Calculated properties

When the (11-20) surface of PdFe (R-3m) (8.1 Å thick) is calculated with DFT-PBE, the N(E) within ~0.2 eV of E_F is 0.879 states/eV per atom, the degree of spin polarisation around E_F is -69.22 % and the maximum spin magnetic moment on a single atom is 3.024 Bohr magnetons.
We ran DFT-PBE on the (010) surface of AgS (C2/c) (8.5 Å thick) and found that its N(E) within ~0.2 eV of E_F is 0.637 states/eV per atom.